DFT results

| Formula | Symmetry | System | Functional | Remark | Result |
|---|---|---|---|---|---|
| SnBr2 | Pnma | neutral Br self-interstitial (Br_i), 24-atom supercell, Sn-rich conditions | BEEF-vdW | doubtful: it includes the strain energy of another functional's geometry | formation energy 3.24 eV |
| Nb7Ta | I4/mmm | neutral N in an interstitial position (N_i), 32-atom supercell, Ta-rich conditions | r²SCAN+rVV10+SOC | - | formation energy -2.82 eV |
| Ag6Au2Al | Immm | - | DFT (PBEsol) | - | density of states within about 0.4 eV of the Fermi level 0.283 states/eV per atom; highest zone-centre vibration of the computed cell 208.6 cm⁻¹; energy of mixing from Ag8Al and Au8Al in the I4/mmm structure -31.01 meV/atom |
| Pd2Au6Al | C2/m | (100) surface, 7.0 Å film | vdW-DF3-opt2 | - | work function 5.26 eV |